Compound, Space group, Functional, Valence-band separation Ev1 − Ev2 [eV]
RbAuTe2, P4/mbm, r2SCAN+rVV10, 0.04
actinium cadmium zirconium oxide (Ac2CdZrO6), "P21/c, monoclinic", r²SCAN, 0.00
barium aluminosilicate, "P21/c, monoclinic", r²SCAN, 0.00
magnesium molybdate, "P2/c, monoclinic", r²SCAN, 0.00
gallium monoiodide, "I4/mmm, tetragonal", r2SCAN+rVV10, 1.01
In3O3(PO4), "R3m, rhombohedral", r²SCAN, 0.03
cesium bismuth selenide (Cs3BiSe3), "P213, cubic", r2SCAN+rVV10, 0.00
yttrium silver fluoride (YAgF4), "P4/mmm, tetragonal", r²SCAN, 0.00
SrThS3, Pnma, r2SCAN+rVV10, 0.04
rubidium zirconium selenide (Rb3ZrSe3), "C2/m, monoclinic", r2SCAN+rVV10, 2.37
RbTl2SeF, "P21/m, monoclinic", r2SCAN+rVV10, 0.39
sodium cadmium bromide (Na2CdBr4), "Cmmm, orthorhombic", r2SCAN+rVV10, 0.00
Rb2K2O(NO2)2, "Immm, orthorhombic", r²SCAN, 0.16
cesium potassium cadmium chloride (Cs3KCdCl6), "R-3c, rhombohedral", r2SCAN+rVV10, 0.00
C12H23N2P, "Cmc21, orthorhombic", r2SCAN+rVV10, 0.00
LaBiCu2O2S2, "P4mm, tetragonal", r²SCAN, 0.00
calcium magnesium telluride (CaMgTe2), "Pmmn, orthorhombic", r2SCAN+rVV10, 0.02
strontium lanthanum indium selenide (Sr2LaInSe4), "P2/m, monoclinic", r2SCAN+rVV10, 1.76
C12H12Cl4N2O4, "C2/c, monoclinic", r2SCAN+rVV10, 0.00
thulium pentaphosphide, "P21/m, monoclinic", r²SCAN, 0.22
cadmium palladium fluoride (CdPdF6), "R-3, rhombohedral", r²SCAN, 0.13
lanthanum yttrium oxide (La3YO6), "Ia-3, cubic", r²SCAN, 0.12
C6H5F, "P43212, tetragonal", r2SCAN+rVV10, 0.00
indium gallium zirconium bromide (InGaZrBr6), "P-31c, trigonal", r2SCAN+rVV10, 0.00